Crystal & Space group & Case & Functional & Remark & Surface energy γ [J m-2] \\
\hline
(010) monoclinic RhCu5 surface & C2/m & d_slab = 5.4 Å & GGA-PBEsol & - & 2.02 \\
(11-20) rhombohedral Mg2Zn3STe4 surface & R3m & d_slab = 6.4 Å & PET-OMat-S+D3(BJ) (machine-learned potential) & - & 0.49 \\
(11-20) hexagonal SrAl2As2 surface & P63/mmc & d_slab = 4.0 Å & GGA-PBEsol & - & 0.67 \\
(100) tetragonal Nb2PdSi2 surface & P4/mbm & d_slab = 15.9 Å & SevenNet-l3i5 (machine-learned potential) & - & 1.84 \\
La4InGa2 & R-3m & (10-11) surface, 13.4 Å film & DFT-LDA & doubtful: it includes the strain energy of another functional's geometry & 0.98 \\
(11-20) rhombohedral KMg2Cd2As3 surface & R-3m & d_slab = 11.0 Å & HSE & - & 0.48 \\
(11-20) rhombohedral CsLaSTe surface & R3m & d_slab = 4.5 Å & HSE & - & 0.31 \\
Pt8Sn & I4/mmm & (001) surface, 7.9 Å film & HSE & doubtful: it includes the strain energy of another functional's geometry & 1.79 \\
(100) orthorhombic Hf3RhCo2 surface & Cmmm & d_slab = 4.5 Å & SevenNet-l3i5 (machine-learned potential) & - & 1.16 \\
AgBi3O4Br2 & Amm2 & (110) surface, 3.9 Å film & vdW-DF2 & doubtful: it includes the strain energy of another functional's geometry & 0.54 \\
YAlO3 & Pnma & (001) surface, 10.3 Å film & BEEF-vdW & doubtful: it includes the strain energy of another functional's geometry & 1.53 \\
(100) monoclinic Co4Ni surface & C2/m & d_slab = 3.5 Å & MACE-MPA-0 (machine-learned potential) & - & 2.49 \\
(010) orthorhombic Sc3NiCu2 surface & Cmmm & d_slab = 20.2 Å & r²SCAN & - & 1.40 \\
IrAsTe & P21/c & (010) surface, 12.3 Å film & GGA-PBEsol & - & 1.37 \\
(010) monoclinic Ag2In2GeO6 surface & C2/m & d_slab = 9.5 Å & SevenNet-0 (machine-learned potential) & - & 0.80 \\
HgZn4STe4 & Imm2 & (100) surface, 8.5 Å film & SOGGA & doubtful: it includes the strain energy of another functional's geometry & 0.31 \\